GaNi9V2 [P4/mmm] | DFT (r2SCAN) | average V Bader charge: 1.16 e | average Ni Bader charge: -0.30 e | average Ga Bader charge: 0.42 e
Pb2Sb2S5 [Pnma] | r2SCAN+rVV10 | average Pb Bader charge: 1.09 e | average Sb Bader charge: 1.23 e | average S Bader charge: -0.93 e
Zn9Ca3Si2 [Immm] | DFT (r2SCAN) | average Ca Bader charge: 1.35 e | average Zn Bader charge: -0.29 e | average Si Bader charge: -0.72 e
PuIn2AuO8 [C2/m] | r2SCAN+U | average Au Bader charge: 1.26 e | average In Bader charge: 2.03 e | average Pu Bader charge: 2.82 e | average O Bader charge: -1.02 e